Computed values

The neutral O vacancy (V_O) in Sc2BiO (space group #129) (pure-element reservoirs, 32-atom supercell) was studied in r2SCAN, where its E_f equals 6.05 eV.
Within PET-OMAD-S (machine-learned potential), a neutral Au antisite on the vanadium site (Au_V) in V6IrAu (space group #200) (pure-element reservoirs, 32-atom supercell) is found to have an E_f of 1.01 eV.